Si(111) with a single hydrogen atom chemisorbed on each first-layer silicon atom, etch step (*Si)Si(OH)3 + H2O(g) → *SiH + Si(OH)4(g) (H2O breaking the last Si-Si back bond; once the site has reacted with 2 H2O), 1.15 nm² cell by transition-state theory on HSE06-D3(BJ)//r2SCAN+rVV10 (remark: r2SCAN+rVV10 missed its lab check on barriers) -> log10 of the rate of crossing the barrier in s⁻¹ (from the gas at 1 Torr, per free site, 25 °C) -15.3, log10 of the rate of crossing the barrier in s⁻¹ (from the gas at 1 Torr, per free site, 250 °C) -8.2, log10 of the rate of crossing the barrier in s⁻¹ (from the gas at 1 Torr, per free site, 600 °C) -4.4, log10 of the rate constant of crossing the barrier in s⁻¹ (from the adsorbed state, 25 °C) -11.9, log10 of the rate constant of crossing the barrier in s⁻¹ (from the adsorbed state, 250 °C) -1.9, log10 of the rate constant of crossing the barrier in s⁻¹ (from the adsorbed state, 600 °C) 3.3
otherwise hydrogen-covered 4H-SiC(112̄0), reaction SiHCl3(g) → SiHCl2* + Cl* (dissociative adsorption; SiHCl2 goes to the C atom and Cl to the Si atom) at two bonded surface atoms (bare Si and bare C), 1.07 nm² cell by transition-state theory on ωB97M-V//r2SCAN+rVV10 (remark: r2SCAN+rVV10 missed its lab check on barriers) -> log10 of the rate of crossing the barrier in s⁻¹ (from the gas at 1 Torr, per free site, 1100 °C) 2.7, log10 of the rate of crossing the barrier in s⁻¹ (from the gas at 1 Torr, per free site, 1350 °C) 2.5, log10 of the rate of crossing the barrier in s⁻¹ (from the gas at 1 Torr, per free site, 1600 °C) 2.4, log10 of the rate constant of crossing the barrier in s⁻¹ (from the adsorbed state, 1100 °C) 11.3, log10 of the rate constant of crossing the barrier in s⁻¹ (from the adsorbed state, 1350 °C) 11.4, log10 of the rate constant of crossing the barrier in s⁻¹ (from the adsorbed state, 1600 °C) 11.4
H/Ge(111), reaction SnCl4(g) + H* → SnCl3* + HCl(g) (exchange with a surface group; the two bonds swap partners) at a surface Ge atom, 1.25 nm² cell by transition-state theory on HSE06-D3(BJ)//r2SCAN+rVV10 with a ωB97M-V cluster correction (remark: not checked against measurements; a lower path may exist) -> log10 of the rate of crossing the barrier in s⁻¹ (from the gas at 1 Torr, per free site, 300 °C) -10.2, log10 of the rate of crossing the barrier in s⁻¹ (from the gas at 1 Torr, per free site, 400 °C) -8.3, log10 of the rate of crossing the barrier in s⁻¹ (from the gas at 1 Torr, per free site, 500 °C) -6.9, log10 of the rate constant of crossing the barrier in s⁻¹ (from the adsorbed state, 300 °C) -2.7, log10 of the rate constant of crossing the barrier in s⁻¹ (from the adsorbed state, 400 °C) -0.3, log10 of the rate constant of crossing the barrier in s⁻¹ (from the adsorbed state, 500 °C) 1.4
a-SiO₂ surface at a coverage of 4.1 Si-CH₃ nm⁻², etch step (*O)3Si(CH3) + HCl(g) → (*O)3SiCl + CH4(g) (HCl replacing CH3), at the Si that starts bonded to O at 1.61, O at 1.64, O at 1.66 and C at 1.84 Å, whose 1.84 Å bond breaks, 1.45 nm² cell by transition-state theory on r2SCAN+rVV10 (remark: this method missed its lab check on barriers; may include the release of crowding strain; one patch of a glass that a learned potential made; one site of one small amorphous model) -> log10 of the rate of crossing the barrier in s⁻¹ (from the gas at 1 Torr, per free site, 25 °C) -27.8, log10 of the rate of crossing the barrier in s⁻¹ (from the gas at 1 Torr, per free site, 250 °C) -14.8, log10 of the rate of crossing the barrier in s⁻¹ (from the gas at 1 Torr, per free site, 600 °C) -7.7, log10 of the rate constant of crossing the barrier in s⁻¹ (from the adsorbed state, 25 °C) -24.2, log10 of the rate constant of crossing the barrier in s⁻¹ (from the adsorbed state, 250 °C) -8.8, log10 of the rate constant of crossing the barrier in s⁻¹ (from the adsorbed state, 600 °C) -0.6
otherwise hydrogen-terminated Si(001) 2x1 surface, reaction NH3(g) → NH2* + H* (dissociative adsorption; NH2 goes to the Si atom and H to the Ge atom) at the two atoms of one dimer (bare Si and bare Ge), 2.36 nm² cell by transition-state theory on ωB97M-V//r2SCAN+rVV10 (remark: r2SCAN+rVV10 missed its lab check on barriers) -> log10 of the rate of crossing the barrier in s⁻¹ (from the gas at 1 Torr, per free site, 600 °C) 4.5, log10 of the rate of crossing the barrier in s⁻¹ (from the gas at 1 Torr, per free site, 800 °C) 4.2, log10 of the rate of crossing the barrier in s⁻¹ (from the gas at 1 Torr, per free site, 1000 °C) 4.0, log10 of the rate constant of crossing the barrier in s⁻¹ (from the adsorbed state, 400 °C) 5.1, log10 of the rate constant of crossing the barrier in s⁻¹ (from the adsorbed state, 600 °C) 6.9, log10 of the rate constant of crossing the barrier in s⁻¹ (from the adsorbed state, 800 °C) 8.0
β-Si₃N₄(0001) with a NH₂ coverage of 6.0 nm⁻² and a NH coverage of 6.0 nm⁻², etch step (*N)2SiF2 + H(g) → (*N)SiHF2 + *N• (H• breaking the Si-N back bond, from the Si side; once the site has reacted with 1 HF; the site also has a dative bond to *NH2), 1.50 nm² cell by transition-state theory on RPBE//r2SCAN+rVV10 (remark: r2SCAN+rVV10 missed its lab check on barriers; a lower path may exist; semilocal DFT tends to lower or remove radicals' barriers) -> log10 of the rate of crossing the barrier in s⁻¹ (from the gas at 1 Torr, per free site, 25 °C) -2.0, log10 of the rate of crossing the barrier in s⁻¹ (from the gas at 1 Torr, per free site, 250 °C) 0.8, log10 of the rate of crossing the barrier in s⁻¹ (from the gas at 1 Torr, per free site, 600 °C) 2.3
bare monoclinic HfO2(-111), etch step CF4(g) → CF3 (on 1 O) + F (on 1 Hf) (CF4 breaking its C-F bond), 1.31 nm² cell by transition-state theory on r2SCAN+rVV10 (remark: not checked against measurements) -> log10 of the rate of crossing the barrier in s⁻¹ (from the gas at 1 Torr, per free site, 25 °C) -24.9, log10 of the rate of crossing the barrier in s⁻¹ (from the gas at 1 Torr, per free site, 250 °C) -13.3, log10 of the rate of crossing the barrier in s⁻¹ (from the gas at 1 Torr, per free site, 600 °C) -6.9, log10 of the rate constant of crossing the barrier in s⁻¹ (from the adsorbed state, 25 °C) -21.0, log10 of the rate constant of crossing the barrier in s⁻¹ (from the adsorbed state, 250 °C) -6.7, log10 of the rate constant of crossing the barrier in s⁻¹ (from the adsorbed state, 600 °C) 0.9
bare Si₀.₇₅Ge₀.₂₅(001)-2×1 surface, epitaxially strained to silicon (−1.0%), reaction SiH2Cl2(g) → SiHCl2* + H* (dissociative adsorption) at the two atoms of one dimer (bare Ge and bare Ge), 2.36 nm² cell by transition-state theory on RPBE//r2SCAN+rVV10 (remark: r2SCAN+rVV10 missed its lab check on barriers; one random arrangement of the alloy) -> log10 of the rate of crossing the barrier in s⁻¹ (from the gas at 1 Torr, per free site, 400 °C) -5.2, log10 of the rate of crossing the barrier in s⁻¹ (from the gas at 1 Torr, per free site, 600 °C) -3.6, log10 of the rate of crossing the barrier in s⁻¹ (from the gas at 1 Torr, per free site, 800 °C) -2.6, log10 of the rate of crossing the barrier in s⁻¹ (from the gas at 1 Torr, per free site, 1000 °C) -1.8